r²SCAN gives hexagonal iron boride FeB2 (P6_3/mmc, No. 194) a real permittivity ε′ at 633 nm of 12 and an ε_2 at 633 nm of 19.

r²SCAN predicts that tetragonal RuZn3 intermetallic (I4/mmm, No. 139) has a real permittivity ε′ at 633 nm of 6.0 and an ε_2 at 633 nm of 17.

r²SCAN predicts that orthorhombic Sr2ZnAl2 intermetallic (Immm, No. 71) has a real permittivity ε′ at 633 nm of -4.5 and an ε_2 at 633 nm of 18.

r²SCAN predicts that orthorhombic yttrium palladium germanide YPd2Ge (Pnma, No. 62) has a real permittivity ε′ at 633 nm of 1.8 and an ε_2 at 633 nm of 23.

r²SCAN predicts that Hf2Al3 (P4/m) has a real permittivity ε′ at 633 nm of 2.2 and an ε_2 at 633 nm of 23.

r²SCAN predicts that tetragonal Sc5Au4Al intermetallic (P4/mmm, No. 123) has a real permittivity ε′ at 633 nm of -3.1 and an ε_2 at 633 nm of 11.

r²SCAN predicts that orthorhombic ordered Mg1.5Zn1.5Al4 (Immm, No. 71) has a real permittivity ε′ at 633 nm of -34 and an ε_2 at 633 nm of 43.

r²SCAN predicts that orthorhombic niobium rhodium arsenide NbRhAs2 (Pnma, No. 62) has a real permittivity ε′ at 633 nm of 9.6 and an ε_2 at 633 nm of 18.

r²SCAN predicts that monoclinic hafnium aluminum silicide Hf2AlSi (P2_1/m, No. 11) has a real permittivity ε′ at 633 nm of 5.4 and an ε_2 at 633 nm of 19.

r²SCAN gives rhombohedral SrY2Rh9 intermetallic (R-3m, No. 166) a real permittivity ε′ at 633 nm of -14 and an ε_2 at 633 nm of 29.

r²SCAN predicts that monoclinic strontium gold zinc germanide Sr2Au6ZnGe (C2/m, No. 12) has a real permittivity ε′ at 633 nm of -10 and an ε_2 at 633 nm of 14.

r²SCAN gives Ca7Mg6Si14 (P6/mmm) a real permittivity ε′ at 633 nm of 11 and an ε_2 at 633 nm of 14.

r²SCAN predicts that orthorhombic vanadium ruthenium germanide V3Ru4Ge (Pmmm, No. 47) has a real permittivity ε′ at 633 nm of 12 and an ε_2 at 633 nm of 35.

r²SCAN predicts that V3SiC (Cmcm) has a real permittivity ε′ at 633 nm of -1.8 and an ε_2 at 633 nm of 22.

r2SCAN+rVV10 predicts that monoclinic tantalum molybdenum selenide Ta2MoSe6 (C2/m, No. 12) has a real permittivity ε′ at 633 nm of 12 and an ε_2 at 633 nm of 7.2.

r²SCAN predicts that cubic ScAg2Ga intermetallic (F-43m, No. 216) has a real permittivity ε′ at 633 nm of -2.3 and an ε_2 at 633 nm of 12.

r²SCAN predicts that Sr2Ru2Rh3B4 (Fmmm) has a real permittivity ε′ at 633 nm of -0.69 and an ε_2 at 633 nm of 14.

r²SCAN predicts that orthorhombic palladium copper silicide Pd6Cu5Si (Cmmm, No. 65) has a real permittivity ε′ at 633 nm of -9.5 and an ε_2 at 633 nm of 18.

r²SCAN predicts that tetragonal ScZrAl intermetallic (P4/nmm, No. 129) has a real permittivity ε′ at 633 nm of -1.2 and an ε_2 at 633 nm of 20.

r²SCAN gives Sr2Pt4CuSb3 (P-4m2) a real permittivity ε′ at 633 nm of -2.6 and an ε_2 at 633 nm of 14.

r²SCAN predicts that orthorhombic Ca3Pd4Zn4 intermetallic (Immm, No. 71) has a real permittivity ε′ at 633 nm of -10 and an ε_2 at 633 nm of 12.

r²SCAN predicts that monoclinic hafnium nickel phosphide Hf2NiP (P2_1/m, No. 11) has a real permittivity ε′ at 633 nm of 2.6 and an ε_2 at 633 nm of 15.

r²SCAN gives Heusler Cu2ZnAl a real permittivity ε′ at 633 nm of 6.2 and an ε_2 at 633 nm of 27.

r²SCAN gives tetragonal Zr3Rh2Pd intermetallic (P4/mmm, No. 123) a real permittivity ε′ at 633 nm of -6.7 and an ε_2 at 633 nm of 9.9.